At the r²SCAN+rVV10 level, Ge3Te2Se (P-3m1) shows a shear modulus of 49 GPa and a Young modulus of 115 GPa.
At the r²SCAN+U level, Mg₉Ni₁₆O₃₂ (R3) shows a formation enthalpy of -1.63 eV/atom.
At the DFT (r2SCAN) level, Sr3Ga2P4 (C2/c) shows a shear modulus of 32 GPa and a Young modulus of 79 GPa.
At the DFT (r2SCAN) level, Cd₂O₆PbTi (R3) shows a conduction-band density of states effective mass of 0.35 mₑ, a hole density-of-states effective mass of 4.27 mₑ, a minimum interband spacing to the next-higher band over near-edge electron states of 2.04 eV, an electron effective mass in the lightest direction of 0.27 mₑ, an electron effective mass in the heaviest direction of 0.65 mₑ and a magnitude of the exchange splitting of the conduction band edge of 0.00 eV.
According to r²SCAN+rVV10, TaWAs2 (P-6m2) has a magnetic moment of 0.00 μB per atom.
According to r²SCAN+rVV10, Br₅Pb₂Tl (I4/mcm) has a magnetic moment of 0.00 μB per atom.
At the hybrid DFT (HSE06) level, LaRhSc₂Te₆ (Cmc2₁) shows a calculated band-gap energy of 1.19 eV.
At the hybrid DFT (HSE06) level, Al₆Ba₃O₁₆Si₂ (C2) (temperature: 300) shows a BTE-calculated κ_latt in the direction of easiest heat flow at 300 K (DFT-HSE06) of 2.39 W m-1 K-1, an average isotopically pure lattice thermal conductivity at 300 K (BTE, HSE06) of 1.78 W m-1 K-1, a τ_4ph⁻¹/τ_tot⁻¹ for heat-carrying phonons at T = 300 K (HSE06, Boltzmann equation) of 16.5 %, a phonon mean free path at 50% cumulative lattice thermal conductivity at 300 K (BTE, HSE06) of 1.9 nm, a κL along a at 300 K (HSE06, BTE) of 2.30 W m-1 K-1 and a κL along b at 300 K (BTE, HSE06) of 1.50 W m-1 K-1.
At the r²SCAN+rVV10 level, the (20-1) surface of NO2F (C2/c) shows an E_surf of 0.10 J/m^2.
At the r²SCANh level, O₆PoTi₂ (Pbcn) (remark: without LO-TO splitting) shows a top zone-centre optical mode of 868 cm-1.
At the DFT (r2SCAN) level, the (110) surface of Na6CaLaTe2 (P4/nmm) shows a WF of 2.81 eV.
According to DFT (r2SCAN), the (111) facet of BCNiSm (P4/nmm) (spin-restricted) has a WF of 3.73 eV.
At the DFT (r2SCAN) level, OsPaSb (F4̄3m) shows a magnetic moment of 0.00 μB per atom.
According to DFT (r2SCAN), the (120) facet of ordered ZnTe₀.₇₅S₀.₂₅ (Pmn2₁) has an E_surf of 0.30 J/m^2.
At the DFT (r2SCAN) level, Mg₂O₁₂Si₅ (Ima2) shows an ε(0) of 4.2.
At the DFT (r2SCAN) level, MoO3 (Pc) shows a shear modulus of 32 GPa and a Young modulus of 73 GPa.
According to r²SCAN+rVV10, H₂Mg₃O₂ (R3̄m) has an incompressibility of 55 GPa.
At the DFT (r2SCAN) level, F₆PbRa (Cmme) shows an electronic contribution to the dielectric constant from r2SCAN of 2.68.
At the hybrid DFT (HSE06) level, ZnThN2 (Cm) shows a calculated smallest direct gap of 3.32 eV and a theoretical density of 8.51 g/cm3.
At the DFT (r2SCAN) level, O₆RuY₃ (R3̄) shows a formation enthalpy of -3.14 eV/atom.
According to DFT (PBEsol), Sc₆Zr₂C₆NH (Fm3̄m) has a shear modulus of 126 GPa and a Young modulus of 306 GPa.
According to DFT (r2SCAN), BaLa₂O₄Sr (P4/mmm) has a mean atomic volume of 18.0 Å3/atom.
According to r²SCAN+rVV10, InPt₂Te₃ (P3̄m1) has a shear modulus of 29 GPa and a Young modulus of 74 GPa.
According to DFT (r2SCAN), the (100) facet of B₃CuS₃Se (C2/m) (remark: may be polar) has an E_surf of 0.59 J/m^2.
According to r²SCAN+rVV10, CuMg₂Se₆ (P2₁/c) has a magnetic moment of 0.00 μB per atom.
At the hybrid DFT (HSE06) level, AgCuMgGeTe4 (I-4) shows a calculated band-gap energy of 1.04 eV.
At the r²SCAN+D4 level, C₂Sc₃ (P3̄m1) shows a magnetic moment of 0.00 μB per atom.
At the r²SCAN+rVV10 level, the (011̄2) facet of Al₄As₂GeK₂Si (P3m1) shows an E_surf of 0.57 J/m^2.
According to DFT (r2SCAN), the (210) facet of CaMgSi (Pnma) has an E_surf of 0.94 J/m^2.
At the DFT (r2SCAN) level, Ca2MgN (R-3m) shows a theoretical density of 2.06 g/cm3, an energy relative to competing phases of 61 meV/atom, a cohesive energy of the solid of 3.31 eV/atom and a DOS(EF) of 0.31 per eV per atom.
According to r²SCAN+D4, Bi₂S₃ (P3̄m1) has a calculated band-gap energy of 1.10 eV. Experimentally, Bi2S3 (Pnma) has a band gap of 1.3 eV (direct).
At the HSE06 with spin-orbit coupling level, NOTa (Pca2₁) shows an Eg (HSE06+SOC) of 2.92 eV, a spin splitting at the top of the valence band with the HSE06 hybrid functional of 20 meV, a HSE06 spin splitting at the conduction band minimum of 8 meV, a linear spin-splitting coefficient at the conduction band minimum (HSE06) of 0.06 eV Å, a Rashba contribution to the spin texture at the conduction band edge (HSE06) of 77 % and a fraction of the CBM spin texture along a single axis (HSE06) of 92 %. In the lab, NOTa (β) shows a band gap of 2.4 eV.